{"compound": "rhombohedral ordered Hg0.2Cd0.8Te", "space_group": "R3m, #160", "system": "B interstitial defect", "method": "r²SCAN+rVV10", "remark": "may include the filling of a band", "B–host binding energy for a single guest atom [eV]": -2.75}
{"compound": "orthorhombic La3CoSn7", "space_group": "Amm2, #38", "method": "r²SCAN+rVV10", "cell volume per atom [Å³/atom]": 26.3}